Calculated properties

SiOCH-like methylated a-SiO₂ (2.8 Si-CH₃/nm², 1.4 OH/nm²) after MoOCl₄ has reacted with surface O-H to give surface O-MoOCl₃ and release HCl, reaction MoOCl3* + H2 → MoHOCl2* + HCl, surface cell area 1.45 nm²
functional: r2SCAN+rVV10
remark: one patch of a glass that a learned potential made; the reference surface relaxed to a lower form; the slab may have a lower form
bond distance of the new Mo-H bond in the final state: 1.68 angstrom